DFT results

RbBaVS4 in P21/m
functional: PBE
ΔEf: -1.4 eV/atom

MnV2O7 in P-1
functional: r2SCAN+U
cell volume per atom: 16 Å3/atom

MgSiF6 in R-3
functional: r2SCAN+rVV10
bulk modulus B: 32 GPa

CuVS2 in P63mc
functional: r2SCAN
largest site-resolved magnetic moment: 1.17 μ_B
magnetization: 0.00 T
energy change from FM to the most stable non-FM ordering: -71 meV per magnetic atom

Na2Si(BO3)2 in R-3m
functional: r2SCAN+rVV10
ΔEf: -2.6 eV/atom

Ra2AgO4 in I4/mmm
functional: r2SCAN
total magnetic moment per atom: 0.0 μ_B/atom

Rh4BeAl3 in I4/mmm
functional: r2SCAN
ρ: 8.28 g/cc
ΔE vs. competing phases: 0 meV/atom
cohesive energy: 5.60 eV/atom
total density of states (TDOS) at EF: 0.16 per eV per atom

AlI3 in C2/m
functional: r2SCAN+D4
computed Eg (direct): 2.47 eV

Ca2Mg4As3P in P3m1
functional: HSE06
computed Eg (direct): 2.65 eV

RbTiCl3 in P63/mmc
functional: r2SCAN
ρ: 3.00 g/cc
ΔE vs. competing phases: -39 meV/atom
cohesive energy: 3.90 eV/atom

Cs2Co3S4 in Ibam, double counting: fixed, kelvin: 600
functional: PBEsol+DMFT at 600 K with a fixed double counting, paramagnetic
correlation-induced mass enhancement calculated with DMFT: 2.9
Sommerfeld constant per formula unit calculated within DMFT: 72.2 mJ/(mol K²)
DMFT long-time local moment along one axis in the paramagnetic state, maximum over sites: 1.5 μ_B
highest DMFT-calculated instantaneous local moment along the quantization axis: 1.95 μ_B

VBr3 in R-3c
functional: r2SCAN+U+rVV10
largest site-resolved magnetic moment: 1.92 μ_B
magnetization: 0.23 T
energy change from FM to the most stable non-FM ordering: 13.7 meV per magnetic atom

Ca2RuO3Cl in Cmcm
functional: r2SCAN+rVV10
cell volume per atom: 15 Å3/atom

Ni3SnSi2 in Cmc21
functional: r2SCAN
total magnetic moment per atom: 0.0 μ_B/atom

K3VO4 in I-42m
functional: r2SCAN
ρ: 2.60 g/cc
cohesive energy: 4.64 eV/atom

V2B2As in R-3m
functional: PBE
ρ: 6.15 g/cc
ΔE vs. competing phases: 136 meV/atom
cohesive energy: 5.81 eV/atom
total density of states (TDOS) at EF: 0.67 per eV per atom

LiTi2O4 in Imm2, element: Li
functional: r2SCAN
mean binding energy of lithium in the interstices: 1.53 eV/atom
average open-circuit voltage (OCV) for Li insertion: 1.53 V
volumetric strain ΔV/V0 due to filling with Li: -0.4 %
energy above the convex hull of competing phases when fully loaded with lithium: -18 meV/atom
largest strain induced by full lithium uptake: 6.6 %

Li2Au3Tl2 in P6/mmm
functional: r2SCAN
ΔEf: -0.2 eV/atom

AgMoO2F4 in P-1
functional: r2SCAN
largest site-resolved magnetic moment: 0.51 μ_B
magnetization: 0.00 T
energy change from FM to the most stable non-FM ordering: -41 meV per magnetic atom

Sc6GaAl in P-6m2
functional: PBE
cell volume per atom: 22 Å3/atom

LiBC4N4 in P-43m
functional: r2SCAN
computed band-gap energy: 6.9 eV

NaCaIrH6 in F-43m
functional: HSE06
computed Eg (direct): 4.84 eV

GdZnPO in R-3m
functional: HSE06
ΔEf: -2.0 eV/atom

CrV2O6 in P42nm
functional: r2SCAN+U
largest site-resolved magnetic moment: 2.29 μ_B
magnetization: 0.53 T
energy change from FM to the most stable non-FM ordering: 5 meV per magnetic atom

Rh4CuAl3 in Im-3m
functional: r2SCAN
ΔEf: -0.9 eV/atom

Ca2BiF7 in Fmm2
functional: HSE06
total magnetic moment per atom: 0.0 μ_B/atom

ThIr2P2 in P3121
functional: PBE
ρ: 12.03 g/cc
ΔE vs. competing phases: 145 meV/atom
cohesive energy: 6.50 eV/atom
total density of states (TDOS) at EF: 0.48 per eV per atom

Fe2SiO6 in P42/mnm
functional: r2SCAN+U
ρ: 4.66 g/cc
ΔE vs. competing phases: 184 meV/atom

pyrochlore Cd2Ir2O7
functional: r2SCAN
ΔEf: -1.0 eV/atom

Rb2NiP2 in Immm
functional: r2SCAN
remark: the magnetic order is undecided
largest site-resolved magnetic moment: 0.39 μ_B
magnetization: 0.09 T
spin polarization ratio at the Fermi energy (absolute value): 76 %
energy change from FM to the most stable non-FM ordering: 2 meV per magnetic atom

Ca4SbAsO in I4mm
functional: r2SCAN
ΔEf: -1.9 eV/atom

PrFeCo3Si4 in I4/mmm
functional: r2SCAN
remark: 4f moments left out
total magnetic moment per atom: 0.1 μ_B/atom